DFT results

clean Si(001)-2×1, reaction Si4H10(g) → Si2H5* + Si2H5* (dissociative adsorption; the two halves go to facing atoms of two dimer rows) at whichever two nearby dimer atoms give the lowest path (bare Si and bare Si), 2.36 nm² cell by r2SCAN+rVV10 → Si-Si distance at the transition state (a bond that the reaction forms, shorter of two) 3.06 Å, Si-Si distance at the transition state (a bond that the reaction forms, longer of two) 3.39 Å, Si-Si distance at the transition state (a bond that the reaction breaks) 2.41 Å, lower bound on the transition state's imaginary frequency 61 cm-1
Si0.25Ge0.75(001)-(2×1) with H background coverage around the reaction site, fully strained to Si (−3.0%), reaction Si2H6(g) → SiH3* + SiH3* (dissociative adsorption) at the two atoms of one dimer (bare Si and bare Si), surface supercell of 2.36 nm² by r2SCAN+rVV10 (remark: one random arrangement of the alloy) → Si-Si distance at the transition state (a bond that the reaction forms, shorter of two) 2.85 Å, Si-Si distance at the transition state (a bond that the reaction forms, longer of two) 3.32 Å, Si-Si distance at the transition state (a bond that the reaction breaks) 2.45 Å, lower bound on the transition state's imaginary frequency 120 cm-1
clean Si0.5Ge0.5(001)-(2×1) at the in-plane lattice constant of Si (−2.0% strain), reaction SiH3CH3(g) → SiH2CH3* + H* (dissociative adsorption) at the two atoms of one dimer (bare Si and bare Si), surface supercell of 2.36 nm² by r2SCAN+rVV10 (remark: one random arrangement of the alloy) → Si-Si distance at the transition state (a bond that the reaction forms) 2.78 Å, H-Si distance at the transition state (a bond that the reaction forms) 1.59 Å, Si-H distance at the transition state (a bond that the reaction breaks) 1.75 Å, lower bound on the transition state's imaginary frequency 150 cm-1